DFT results

Within r2SCAN meta-GGA, MgZrIrPt (F-43m, #216) is found to have a reflectance dip wavelength of 490 nm and a reflectance R(λ_dip) of 37 %.

Cs2PbF5 (Immm, #71) was studied in r2SCAN meta-GGA, where its reflectance dip wavelength equals 570 nm and its reflectance R(λ_dip) equals 4 %.

AgGaAl2 (R-3m) was studied in r2SCAN meta-GGA, where its reflectance dip wavelength equals 620 nm and its reflectance R(λ_dip) equals 77 %.

Ta5Nb6Sb (Immm, #71) was studied in r2SCAN meta-GGA, where its reflectance dip wavelength equals 430 nm and its reflectance R(λ_dip) equals 47 %.